α-cristobalite SiO2(101) surface with 4.9 single silanol groups per nm², N atom (in C6H14NSi; bonded to 2 C and Si; accepting an H bond from O) of the adsorbed product of the step O-H* + SiMe3(NC4H8) → O-SiMe2(NC4H8)* + CH4, coverage = 0.61/nm2 | r2SCAN ΔSCF on r2SCAN+rVV10 geometries (remark: not checked against measurements; the product may have lower forms) | core-level N 1s binding-energy shift (relative to N bonded to 2 C and Si in gaseous SiMe3(NC4H8)): 0.94 eV | initial-state part of the N 1s shift (relative to N bonded to 2 C and Si in gaseous SiMe3(NC4H8)): 1.64 eV | final-state (screening) part of the N 1s shift (relative to N bonded to 2 C and Si in gaseous SiMe3(NC4H8)): -0.70 eV
β-Si3N4, H at an interstitial site adjacent to a substitutional P impurity at the Si site, charge 0, atom: N with 1 H at 1.01 Å and 2 Si at 1.69 Å, 1.0 Å from the defect | HSE06 ΔSCF on r2SCAN geometries (remark: such values missed their lab check) | core-level N 1s binding-energy shift (relative to the same site in the perfect crystal): -0.17 eV | core-level N 1s binding-energy shift (relative to the mean over N's sites in the perfect crystal): -0.47 eV